Calculated properties

According to r2SCAN, the (11-20) GeSi5C2 surface in P3m1 (5.0 Å thick film) has a surface energy of 1.0 J/m2.

According to PBEsol, a neutral Nb vacancy (site 3 of 5) in Nb14VPt in P4/mmm (32-atom cell) has a density of states within about 0.4 eV of the Fermi level of 0.991 states/eV per atom.

At the r2SCAN+rVV10 level, the (010) Lu2Si2O7 surface in P2_1/c (15.9 Å thick film) shows an ionization energy of 7.0 eV.

According to TM, the (110) ScZrRh2 surface in Fm-3m (11.4 Å thick film) has a work function of 4.1 eV.